Computed values

| compound | symmetry | method | result |
|---|---|---|---|
| CeK2Cs3F9 | #164 | r²SCAN + SOC | valence-band spin splitting Δ_v 0.00 meV; valence-band spin-splitting strength α_v 0.00 eV Å; spin splitting of the conduction band 0.00 meV; conduction band spin splitting parameter α_c 0.00 eV Å |
| BaCdS2O8 | #12 | r²SCAN + SOC | valence-band spin splitting Δ_v 0.00 meV; valence-band spin-splitting strength α_v 0.00 eV Å; spin splitting of the conduction band 0.00 meV; conduction band spin splitting parameter α_c 0.00 eV Å |
| PtBe2Br8 | #12 | r²SCAN + SOC | valence-band spin splitting Δ_v 0.00 meV; valence-band spin-splitting strength α_v 0.00 eV Å; spin splitting of the conduction band 0.00 meV; conduction band spin splitting parameter α_c 0.00 eV Å |
| Ag2GaSbSe4 | I-4 | r²SCAN + SOC | valence-band spin splitting Δ_v 72 meV; spin splitting of the conduction band 0.00 meV; conduction band spin splitting parameter α_c 0.15 eV Å |